Calculated properties

r2SCAN run on VCo3Ga2 [P4/mmm], (110) surface, 3.8 Å film (remark: doubtful) finished: workfunction = 4.65 eV
rVV10 run on UNI [P4/nmm], freestanding sheet, 1 monolayer finished: net magnetization = 0.67 Bohr magnetons per atom
HISS run on YSiTe3, neutral silicon-on-tellurium antisite defect (SiTe) in a sheet, supercell of 40 atoms finished: valence band maximum below the vacuum level = 6.36 eV
r2SCAN run on Nb12Pd3In intermetallic [Pmmm] finished: lattice parameter along the a axis = 5.192 angstrom, length of lattice vector b = 5.195 angstrom, unit-cell parameter c = 10.46 angstrom